(11-20) N2 Y3 surface (space group R-3m), 5.2 Å slab; DFT (r2SCAN); average nearest-neighbor distance ⟨dNN⟩: 2.204 angstrom; extent of the slab's atomic coordinates along the surface normal: 3.705 angstrom; shortest interatomic distance: 2.101 angstrom
Co5Ga4Ge (space group P4/mmm), (110) surface, 8.0 Å film; DFT (PBEsol); average nearest-neighbor distance ⟨dNN⟩: 2.400 angstrom; extent of the slab's atomic coordinates along the surface normal: 6.507 angstrom; shortest interatomic distance: 2.310 angstrom
(001) Cs1 F2 Tl1 surface (space group C2/m), 10.8 Å slab; hybrid DFT (HSE06); average nearest-neighbor distance ⟨dNN⟩: 2.464 angstrom; extent of the slab's atomic coordinates along the surface normal: 10.89 angstrom; shortest interatomic distance: 2.265 angstrom
monoclinic NaSbS2 (space group C2/c), (001) surface, 8.5 Å film; hybrid DFT (HSE06); average nearest-neighbor distance ⟨dNN⟩: 2.547 angstrom; extent of the slab's atomic coordinates along the surface normal: 5.841 angstrom; shortest interatomic distance: 2.361 angstrom
(100) F6 Mg1 Ra2 surface (space group I4/mmm), 4.1 Å slab; hybrid DFT (HSE06); average nearest-neighbor distance ⟨dNN⟩: 2.248 angstrom; extent of the slab's atomic coordinates along the surface normal: 4.376 angstrom; shortest interatomic distance: 1.899 angstrom
(11-20) Co1 Ir3 surface (space group R-3m), 8.0 Å slab; DFT (PBEsol); average nearest-neighbor distance ⟨dNN⟩: 2.520 angstrom; extent of the slab's atomic coordinates along the surface normal: 6.492 angstrom; shortest interatomic distance: 2.421 angstrom
(110) zircon-type scandium orthoarsenate surface, 4.8 Å slab; DFT (r2SCAN); average nearest-neighbor distance ⟨dNN⟩: 1.769 angstrom; extent of the slab's atomic coordinates along the surface normal: 4.335 angstrom; shortest interatomic distance: 1.693 angstrom
(100) ordered ZnS0.8Te0.2 surface (space group I-4), 8.7 Å slab; hybrid DFT (HSE06); average nearest-neighbor distance ⟨dNN⟩: 2.252 angstrom; extent of the slab's atomic coordinates along the surface normal: 8.096 angstrom; shortest interatomic distance: 2.136 angstrom
WTi3Mo2C6 (space group C2/m), (100) surface, 9.2 Å film; DFT (r2SCAN); average nearest-neighbor distance ⟨dNN⟩: 2.076 angstrom; extent of the slab's atomic coordinates along the surface normal: 7.705 angstrom; shortest interatomic distance: 2.008 angstrom
D022 MoNi3 (space group I4/mmm), (100) surface, 3.5 Å film; DFT (r2SCAN); average nearest-neighbor distance ⟨dNN⟩: 2.402 angstrom; extent of the slab's atomic coordinates along the surface normal: 1.789 angstrom; shortest interatomic distance: 2.386 angstrom
LaPdSn (space group Pnma), (001) surface, 15.8 Å film; DFT (r2SCAN); average nearest-neighbor distance ⟨dNN⟩: 2.831 angstrom; extent of the slab's atomic coordinates along the surface normal: 14.53 angstrom; shortest interatomic distance: 2.672 angstrom
lacunar spinel V4GeSe8 (space group F-43m), (001) surface, 15.1 Å film; DFT (PBEsol); average nearest-neighbor distance ⟨dNN⟩: 2.407 angstrom; extent of the slab's atomic coordinates along the surface normal: 12.91 angstrom; shortest interatomic distance: 2.351 angstrom
(100) K2 Pd1 Te2 surface (space group Immm), 10.0 Å slab; DFT (r2SCAN); average nearest-neighbor distance ⟨dNN⟩: 2.929 angstrom; extent of the slab's atomic coordinates along the surface normal: 8.208 angstrom; shortest interatomic distance: 2.541 angstrom
orthorhombic antimony(III) sulfide, 2D slab, 1 monolayer; r2SCAN+D3(BJ); average nearest-neighbor distance ⟨dNN⟩: 2.491 angstrom; distance between the outermost atomic planes: 4.860 angstrom; unit-cell edge length a: 3.798 angstrom; unit-cell edge length b: 11.12 angstrom
Au3Ag2 (space group P4/m), (110) surface, 13.5 Å film; DFT (r2SCAN); average nearest-neighbor distance ⟨dNN⟩: 2.832 angstrom; extent of the slab's atomic coordinates along the surface normal: 12.59 angstrom; shortest interatomic distance: 2.771 angstrom
Nb1 Rh5, (100) slab, around 8 angstroms thick, outermost niobium swapped out for hafnium; DFT (PBEsol); average nearest-neighbor distance ⟨dNN⟩: 2.639 angstrom; distance between the outermost atomic planes: 5.870 angstrom; substituent–host nearest-neighbor distance in the film: 2.694 angstrom
BaAgBi (space group P4/nmm), (100) surface, 5.0 Å film; DFT (r2SCAN); average nearest-neighbor distance ⟨dNN⟩: 3.017 angstrom; extent of the slab's atomic coordinates along the surface normal: 2.514 angstrom; shortest interatomic distance: 2.933 angstrom
MgMnSi (space group P4/nmm), (100) surface, 9.5 Å film; DFT (PBEsol); average nearest-neighbor distance ⟨dNN⟩: 2.480 angstrom; extent of the slab's atomic coordinates along the surface normal: 7.732 angstrom; shortest interatomic distance: 2.330 angstrom
(110) ordered Ba0.5Sr0.25Ca0.25 surface (space group F-43m), 9.9 Å slab; DFT (r2SCAN); average nearest-neighbor distance ⟨dNN⟩: 4.044 angstrom; extent of the slab's atomic coordinates along the surface normal: 6.915 angstrom; shortest interatomic distance: 3.942 angstrom
(010) Fe1 O6 Sr2 Ta1 surface (space group P21/c), 11.2 Å slab; hybrid DFT (HSE06) (remark: not the ground state); average nearest-neighbor distance ⟨dNN⟩: 2.023 angstrom; extent of the slab's atomic coordinates along the surface normal: 10.42 angstrom; shortest interatomic distance: 1.779 angstrom
(110) Ag9 Cu1 surface (space group P4/m), 9.0 Å slab; DFT (r2SCAN); average nearest-neighbor distance ⟨dNN⟩: 2.778 angstrom; extent of the slab's atomic coordinates along the surface normal: 8.055 angstrom; shortest interatomic distance: 2.726 angstrom
Rh2Ga2Ge (space group P-3m1), (10-10) surface, 10.7 Å film; DFT (r2SCAN); average nearest-neighbor distance ⟨dNN⟩: 2.479 angstrom; extent of the slab's atomic coordinates along the surface normal: 9.381 angstrom; shortest interatomic distance: 2.393 angstrom
(010) Al1 Zn1 Zr2 surface (space group Amm2), 5.0 Å slab; DFT (r2SCAN); average nearest-neighbor distance ⟨dNN⟩: 2.666 angstrom; extent of the slab's atomic coordinates along the surface normal: 3.025 angstrom; shortest interatomic distance: 2.517 angstrom
(110) Ba3 Cu2 Si4 surface (space group C2/m), 7.7 Å slab; DFT (r2SCAN); average nearest-neighbor distance ⟨dNN⟩: 2.590 angstrom; extent of the slab's atomic coordinates along the surface normal: 6.645 angstrom; shortest interatomic distance: 2.283 angstrom
(100) Br2 Cl4 Cs2 Ir1 surface (space group I4/mmm), 14.8 Å slab; DFT (r2SCAN); average nearest-neighbor distance ⟨dNN⟩: 2.653 angstrom; extent of the slab's atomic coordinates along the surface normal: 14.58 angstrom; shortest interatomic distance: 2.331 angstrom
(010) Pt1 Sc2 Sn1 surface (space group P21/m), 6.6 Å slab; DFT (r2SCAN); average nearest-neighbor distance ⟨dNN⟩: 2.765 angstrom; extent of the slab's atomic coordinates along the surface normal: 5.004 angstrom; shortest interatomic distance: 2.605 angstrom
SiP (silicon monophosphide) (space group R3m), 2D slab, 4L; HSE06+D3; average nearest-neighbor distance ⟨dNN⟩: 2.253 angstrom; distance between the outermost atomic planes: 27.79 angstrom; avg. interlayer spacing: 7.812 angstrom
Rb2YScS4 (space group P-3m1), (11-20) surface, 3.9 Å film; hybrid DFT (HSE06); average nearest-neighbor distance ⟨dNN⟩: 2.716 angstrom; extent of the slab's atomic coordinates along the surface normal: 2.652 angstrom; shortest interatomic distance: 2.456 angstrom
(100) ordered Ba0.5Ca0.5 surface (space group P4/nmm), 11.7 Å slab; DFT (r2SCAN); average nearest-neighbor distance ⟨dNN⟩: 4.038 angstrom; extent of the slab's atomic coordinates along the surface normal: 9.965 angstrom; shortest interatomic distance: 3.932 angstrom
Pd4AuCu, (110) film, about 12 Å thick, with Cd for the outermost Au; DFT (PBEsol); average nearest-neighbor distance ⟨dNN⟩: 2.653 angstrom; distance between the outermost atomic planes: 10.16 angstrom; substituent–host nearest-neighbor distance in the film: 2.840 angstrom
(001) C5 Ta2 Ti3 surface (space group Immm), 7.7 Å slab; DFT (r2SCAN); average nearest-neighbor distance ⟨dNN⟩: 2.109 angstrom; extent of the slab's atomic coordinates along the surface normal: 6.162 angstrom; shortest interatomic distance: 2.047 angstrom
(010) Hg1 S1 Te3 Zn3 surface (space group Amm2), 21.2 Å slab; hybrid DFT (HSE06); average nearest-neighbor distance ⟨dNN⟩: 2.524 angstrom; extent of the slab's atomic coordinates along the surface normal: 21.79 angstrom; shortest interatomic distance: 2.340 angstrom